Simulation summary

Task: estimate the r²SCAN molecular dynamics result for one impact of a neutral 5 eV H atom on pristine TiN(100) (normal incidence, impact parameter 1.08 Å to a topmost N and 1.12 Å to Ti at 0.2 Å below the top, T = 0 K) (remark: one trajectory, not a mean; leaves out the loss to the electrons, which may be larger).
Answer: H projectile depth at deepest penetration (from the topmost host atom, positive downward) -0.06 angstrom, projectile–N distance of closest approach 0.88 angstrom and projectile–Ti distance of closest approach 1.17 angstrom